DFT results

Within r²SCAN+rVV10, 2L WSe2 (3R, AbA/BcB) (under +4% biaxial strain, stacking listed bottom to top, anions in uppercase) (remark: not checked against measurements) is found to have an interlayer charge transfer (electrons moved from the lower to the upper layer) of 1.90 ×10¹² cm⁻².
a parallel bilayer of MoSe2 in AbA BcB stacking (under a vertical pressure of 0.5 GPa, sites lettered from the bottom, anions in capitals) was studied in r²SCAN+rVV10 (remark: not checked against measurements), where its interlayer charge transfer (electrons moved from the lower to the upper layer) equals 1.71 ×10¹² cm⁻².